Computed values

## Rb3YNp2Te6 (C2/m)
r2SCAN+rVV10 results
net magnetic moment μ: 0.00 μB/atom

## Cu2Fe2Br7 (C2/c, monoclinic)
r2SCAN+U+rVV10 results
net magnetic moment μ: 0.00 μB/atom

## Cs2CuPuI6 (C2/m, monoclinic)
r2SCAN+U results
net magnetic moment μ: 0.00 μB/atom

## VMnAs (Pnma)
r2SCAN meta-GGA results
net magnetic moment μ: 0.33 μB/atom

## Ti3CoRh2 (P4/mmm, tetragonal)
r2SCAN meta-GGA results
net magnetic moment μ: 0.00 μB/atom

## Zr3Fe2 (P4/mmm, tetragonal)
r2SCAN meta-GGA results
net magnetic moment μ: 0.00 μB/atom

## NpPdBi (F-43m, cubic)
r2SCAN+rVV10 results
net magnetic moment μ: 0.00 μB/atom

## TaV2Sn (P4/mmm)
r2SCAN meta-GGA results
net magnetic moment μ: 0.00 μB/atom

## C7H6CoN4 (C2/c, monoclinic)
r2SCAN+rVV10 results
net magnetic moment μ: 0.00 μB/atom

## La3MoO7 (Pmn2_1, orthorhombic)
r2SCAN+U results
net magnetic moment μ: 0.09 μB/atom

## MnPd6Zn5 (Cmmm, orthorhombic)
r2SCAN meta-GGA results
net magnetic moment μ: 0.00 μB/atom

## Hf3TaMn4 (P4/mmm)
r2SCAN meta-GGA results
net magnetic moment μ: 0.67 μB/atom

## ScCoGe (P4/nmm, tetragonal)
r2SCAN meta-GGA results
net magnetic moment μ: 0.00 μB/atom

## Sc3NiN (Cmcm)
r2SCAN meta-GGA results
net magnetic moment μ: 0.10 μB/atom

## Rb3HgNp3S8 (C2/m, monoclinic)
r2SCAN+rVV10 results
net magnetic moment μ: 0.00 μB/atom

## CsPtTeO6 (P312, trigonal)
r2SCAN meta-GGA results
net magnetic moment μ: 0.11 μB/atom

## Fr2RbPuCl6 (Fm-3m)
r2SCAN+U results
net magnetic moment μ: 0.50 μB/atom

## La2FeRhSi2 (P-4m2, tetragonal)
r2SCAN meta-GGA results
net magnetic moment μ: 0.00 μB/atom

## FrEuSb (P4/nmm)
r2SCAN+rVV10 results
net magnetic moment μ: 2.33 μB/atom

## Ti4Fe5Ga (P4/mmm, tetragonal)
r2SCAN meta-GGA results
net magnetic moment μ: 0.00 μB/atom

## Ce6Mg23Sn (Fm-3m, cubic)
r2SCAN meta-GGA results
net magnetic moment μ: 0.09 μB/atom

## CoU2O6 (P321, trigonal)
r2SCAN+U results
net magnetic moment μ: 0.11 μB/atom

## NaMg(CO3)2 (R-3, rhombohedral)
r2SCAN meta-GGA results
net magnetic moment μ: 0.10 μB/atom

## Sr10Cu5W4MoO30 (I4/m, tetragonal)
r2SCAN+U results
net magnetic moment μ: 0.00 μB/atom